DFT results

Task: estimate the r2SCAN+rVV10 result for CuIn5Se4S4 (P-42m, no. 111).
Answer: vibrational free energy (50 K) 29 meV/atom, vibrational free energy (100 K) 24 meV/atom, vibrational free energy (200 K) 1 meV/atom, vibrational free energy (298 K) -32 meV/atom, vibrational free energy (600 K) -178 meV/atom and vibrational free energy (1000 K) -429 meV/atom

Task: estimate the r2SCAN result for La2OS2 (P21/c).
Answer: vibrational free energy (50 K) 37 meV/atom, vibrational free energy (100 K) 33 meV/atom, vibrational free energy (200 K) 17 meV/atom, vibrational free energy (298 K) -10 meV/atom, vibrational free energy (600 K) -134 meV/atom and vibrational free energy (1000 K) -357 meV/atom

Q: What does r2SCAN give for Sr4N2Se (Cmcm, no. 63)?
A: The vibrational free energy (50 K) is 31 meV/atom, the vibrational free energy (100 K) is 27 meV/atom, the vibrational free energy (200 K) is 6 meV/atom, the vibrational free energy (298 K) is -25 meV/atom, the vibrational free energy (600 K) is -163 meV/atom and the vibrational free energy (1000 K) is -405 meV/atom.

Task: estimate the r2SCAN result for Cu3GeO2(PO4)2 (P21/m, no. 11).
Answer: vibrational free energy (50 K) 84 meV/atom, vibrational free energy (100 K) 83 meV/atom, vibrational free energy (200 K) 74 meV/atom, vibrational free energy (298 K) 59 meV/atom, vibrational free energy (600 K) -20 meV/atom and vibrational free energy (1000 K) -178 meV/atom

Q: What does r2SCAN give for ErPtSb (F-43m)?
A: The vibrational free energy (50 K) is 21 meV/atom, the vibrational free energy (100 K) is 15 meV/atom, the vibrational free energy (200 K) is -10 meV/atom, the vibrational free energy (298 K) is -47 meV/atom, the vibrational free energy (600 K) is -205 meV/atom and the vibrational free energy (1000 K) is -474 meV/atom.

Task: estimate the r2SCAN result for Ba2Mn2As2O (C2/m, no. 12).
Answer: vibrational free energy (50 K) 29 meV/atom, vibrational free energy (100 K) 25 meV/atom, vibrational free energy (200 K) 3 meV/atom, vibrational free energy (298 K) -29 meV/atom, vibrational free energy (600 K) -171 meV/atom and vibrational free energy (1000 K) -418 meV/atom

Task: estimate the r2SCAN result for lautite (CuAsS) (Pnma).
Answer: vibrational free energy (50 K) 35 meV/atom, vibrational free energy (100 K) 31 meV/atom, vibrational free energy (200 K) 13 meV/atom, vibrational free energy (298 K) -15 meV/atom, vibrational free energy (600 K) -144 meV/atom and vibrational free energy (1000 K) -375 meV/atom

Q: What does r2SCAN give for cubic K2Sn2O3?
A: The vibrational free energy (50 K) is 40 meV/atom, the vibrational free energy (100 K) is 36 meV/atom, the vibrational free energy (200 K) is 18 meV/atom, the vibrational free energy (298 K) is -10 meV/atom, the vibrational free energy (600 K) is -136 meV/atom and the vibrational free energy (1000 K) is -362 meV/atom.

Q: What does r2SCAN give for Rb2HgO2 (I4/mmm, no. 139)?
A: The vibrational free energy (50 K) is 32 meV/atom, the vibrational free energy (100 K) is 26 meV/atom, the vibrational free energy (200 K) is 0.0 meV/atom, the vibrational free energy (298 K) is -36 meV/atom, the vibrational free energy (600 K) is -188 meV/atom and the vibrational free energy (1000 K) is -447 meV/atom.

Q: What does r2SCAN+rVV10 give for PtSnS4 (C2/m, no. 12)?
A: The vibrational free energy (50 K) is 43 meV/atom, the vibrational free energy (100 K) is 41 meV/atom, the vibrational free energy (200 K) is 28 meV/atom, the vibrational free energy (298 K) is 5 meV/atom, the vibrational free energy (600 K) is -106 meV/atom and the vibrational free energy (1000 K) is -311 meV/atom.

Q: What does r2SCAN+rVV10 give for TaOBr2Cl (C2/m, no. 12)?
A: The vibrational free energy (50 K) is 36 meV/atom, the vibrational free energy (100 K) is 31 meV/atom, the vibrational free energy (200 K) is 9 meV/atom, the vibrational free energy (298 K) is -22 meV/atom, the vibrational free energy (600 K) is -161 meV/atom and the vibrational free energy (1000 K) is -403 meV/atom.

Task: estimate the r2SCAN+U result for CaLaCoNbO6 (Pc, no. 7).
Answer: vibrational free energy (50 K) 59 meV/atom, vibrational free energy (100 K) 57 meV/atom, vibrational free energy (200 K) 47 meV/atom, vibrational free energy (298 K) 29 meV/atom, vibrational free energy (600 K) -64 meV/atom and vibrational free energy (1000 K) -245 meV/atom